trigonal Sr$_2$CaO$_3$ (#164), under biaxial strain of +1% in the (0001) plane by HLE17 → theoretical band gap 4.3 eV
cubic LiCaCoH$_6$ (#216) by HSE06 → theoretical band gap 4.5 eV
Li5Br4F (R-3m) by AM05 → theoretical band gap 4.5 eV
tetragonal TiNbRu$_2$ (#123) by HSE06 → theoretical band gap 0.0 eV
tetragonal KNa$_2$VO$_4$ (#121), 7.5 GPa by HSE06 → theoretical band gap 5.7 eV
BaRa2PbF8 (P4/mmm) by HSE06 → theoretical band gap 6.6 eV
Ti2Ru3Ga (P4/mmm) by PBEsol → theoretical band gap 0.0 eV
rhombohedral NaPSe$_2$ (#166), in the NaAsSe$_2$ lattice by LDA → theoretical band gap 0.3 eV
rhombohedral MgZn$_4$S$_4$Se (#160), in the CdZn$_4$S$_4$Se lattice by PBEsol → theoretical band gap 1.6 eV
hexagonal FeIn (#191) by SCAN+rVV10 → theoretical band gap 0.0 eV
Ag2Cu2TiTe4 (I-42m), +1.5% biaxial strain in the (001) plane, other dimensions held by r2SCAN+rVV10 → theoretical band gap 1.1 eV
cubic ordered PdGe$_{0.5}$Si$_{0.5}$ (#225) by SCAN+rVV10 → theoretical band gap 0.0 eV